Calculated properties

Task: estimate the DFT (r2SCAN) result for Au2Ge2PtSn2 (No. 12).
Answer: unscreened plasma energy of free electrons 5.96 eV, least unscreened plasma energy over polarisations 4.77 eV, lowest plasmon 15.27 eV, plasmonic quality −ε1/ε2 at 633 nm 0.56, sunlight absorbed by an opaque piece 30 % and daylight through a 10 nm film 19 %